Calculated properties

Within DFT-r2SCAN, Ni₂Ti₂Zn₃(0001) (R-3m) (d_slab = 12.4 Å) is found to have a mean nearest-neighbour distance of 2.444 Å, a film thickness t from the outermost nuclear positions of 11.17 Å and a minimum interatomic distance of 2.379 Å.

Cu₄GaTe₅ (R3m) was studied in MVS, where its DOS within ~0.2 eV of EF equals 0.558 states/eV per atom.

Within SevenNet-l3i5 (machine-learned potential), GePdTi(11-20) (P-6m2) (d_slab = 8.5 Å) is found to have an E_surf of 1.28 J m-2.

N₅Ti₂V₂Zr(110) (I4/mmm) (d_slab = 4.2 Å) was studied in DFT-r2SCAN, where its E_surf equals 1.29 J m-2.